Calculated properties

Crystal, Symmetry, Functional, ΔEf [eV atom⁻¹]
Tl3AcSb2Te6, C2/m, r2SCAN+rVV10, -0.58
Y2Zn2Te, R-3m, r2SCAN, -0.90